Computed values

compound & space group & case & method & result \\
\hline
monoclinic Mo2VSc & P2/m & -1.5% biaxial strain in the (010) plane & PET-MAD-S 1.6 (machine-learned potential) & atomic volume 16.0 Å3/atom \\
orthorhombic AuIrLa2Si2 & Imm2 & +3% uniaxial strain along [100], other dimensions held & GGA-PBEsol & DOS near E_F (about ±0.2 eV) 0.662 states/eV per atom; total energy per atom referenced to zero strain 8.890 meV/atom; uniaxial stress σ (positive in tension) 4.372 GPa \\